Calculated properties

[HSE06 (relaxed in HSE06)] interstitial chlorine in low-density amorphous InGaZnO4 (5.24 g/cm³), for EF at the CB minimum and ½Cl2 as the reservoir, at the position where Cl settles at charge -1 as chloride, with bond distances of 2.47 Å to Zn and of 2.64 and 2.71 Å to In (remark: a learned potential made the glass; not checked against measurements; one site in one model): formation energy at charge -1 = -1.47 eV